{"formula": "interstitial O in amorphous In-Ga-Zn oxide (In:Ga:Zn = 1:3:2)", "case": "at a site where it rests at charge 0 as a peroxide ion, with O bonded to Ga at 1.89 Å, In at 2.13 Å, and O bonded to Ga at 1.93 Å, In at 2.55 Å", "xc": "HISS", "remark": "a learned potential made the glass; not checked against measurements, and a related check on crystals missed; a single hole may be bound too weakly; one site in one model", "Ec − ε(0/-) [eV]": 0.98, "Ec − ε(-/2-) [eV]": 2.29, "ε(0/-) − Ev [eV]": 2.70, "ε(-/2-) − Ev [eV]": 1.39}
{"formula": "interstitial O in amorphous InGaZnO4", "case": "at a site where it rests at charge 0 as a peroxide ion, with O bonded to Ga at 1.91 Å, Ga at 2.08 Å, and O bonded to Zn at 2.00 Å, In at 2.17 Å", "xc": "DFT-r2SCAN", "remark": "a learned potential made the glass; not checked against measurements, and a related check on crystals missed; a single hole may be bound too weakly; one site in one model; a lower form of another sort isn't counted", "Ec − ε(0/-) [eV]": 0.45, "ε(0/-) − Ev [eV]": 0.84}
{"formula": "an O vacancy in amorphous In-Ga-Zn oxide (In:Ga:Zn = 3:1:1)", "case": "168-atom sample no. 4", "xc": "DFT-HSE06", "remark": "a learned potential made the glass; not checked against measurements; the RPA puts such levels lower in energy", "+2/0 transition level depth below the conduction band edge, from the global-minimum site of each charge state [eV]": -0.30}
{"formula": "substitutional F at the O site in amorphous Ga2O3", "case": "at an O site with original Ga–O bond lengths of 1.83, 1.93 and 1.95 Å", "xc": "DD-PBE0", "remark": "a learned potential made the glass; not checked against measurements; one site in one model", "Ec − ε(+/-) [eV]": 0.18}
{"formula": "F_O in amorphous In-Ga-Zn-O (In:Ga:Zn = 1:4:1)", "case": "at an O site with original bond lengths of 1.82 and 1.83 Å (Ga–O) and 2.02 Å (Zn–O)", "xc": "HSE06 (relaxed in HSE06)", "remark": "a learned potential made the glass; not checked against measurements; one site in one model; the ion has left its site, so it's more like an interstitial near a neutral vacancy", "Ec − ε(+/-) [eV]": -0.15}
{"formula": "O interstitial in 2:3:1 (In:Ga:Zn) amorphous In-Ga-Zn oxide", "case": "at a site where it rests at charge 0 as a peroxide ion, with O bonded to In at 2.12 Å, In at 2.19 Å, and O bonded to Ga at 2.00 Å, Ga at 2.03 Å", "xc": "HSE06 (relaxed in HSE06)", "remark": "a learned potential made the glass; not checked against measurements, and a related check on crystals missed; the RPA puts such levels lower in energy; one site in one model", "Ec − ε(0/2-) [eV]": 1.23}
{"formula": "interstitial O in amorphous Ga-Zn oxide (Ga:Zn = 2:1)", "case": "at a site where it rests at charge 0 as a peroxide ion, with O bonded to Ga at 1.89 Å, Ga at 2.00 Å, Zn at 2.45 Å, and O bonded to Zn at 1.97 Å, Ga at 2.07 Å", "xc": "DFT-r2SCAN", "remark": "a learned potential made the glass; not checked against measurements, and a related check on crystals missed; the RPA puts such levels lower in energy; one site in one model", "Ec − ε(0/2-) [eV]": 1.19}
{"formula": "interstitial O in amorphous In-Zn oxide (In:Zn = 1:3)", "case": "at a site where it rests at charge 0 as a peroxide ion, with O bonded to Zn at 1.95 Å, In at 2.21 Å, and O bonded to Zn at 1.95 Å, Zn at 2.06 Å", "xc": "HSE06 (relaxed in HSE06)", "remark": "a learned potential made the glass; not checked against measurements, and a related check on crystals missed; one site in one model; includes a lasting rearrangement of the glass", "Ec − ε(0/-) [eV]": -0.39, "Ec − ε(-/2-) [eV]": 1.06, "ε(0/2-) − Ev [eV]": 1.78, "ε(0/-) − Ev [eV]": 2.51, "ε(-/2-) − Ev [eV]": 1.06}